Crystal & Space group & Case & experiment & Method & Calculated band gap [eV] \\
\hline
HfPtS$_{2}$Se$_{2}$ & Pm & - & - & LDA & 0.50 \\
In$_{2}$GaSe$_{3}$ & Cm & 2D sheet, 1-layer & - & LDA & 1.42 \\
ordered Mg$_{0.2}$Zn$_{0.8}$S(11$\bar{2}$0) surface & R3m & t$_{film}$ = 3.9 Å & - & r²SCAN & 3.56 \\
galena (PbS) & Fm-3m & - & band gap = 0.42 eV (NaCl type, 300 K, direct) & HSE06 & 0.86 \\